First-principles data

With r2SCAN+rVV10, we obtain for a single Ir adatom on Cu(110) under 3% of biaxial tension (remark: the adatom is metastable, as it's lower once it enters or rearranges the surface) an adatom–surface-atom exchange energy of -0.701 eV.